Computed values

According to r²SCAN+DMFT at 600 K with a fixed double counting, paramagnetic, with an assumed rate for phonons, TiTa4Fe6Sb5 [P1] has a ρ(T = 600 K) calculated within DMFT of 3286 μΩ-cm.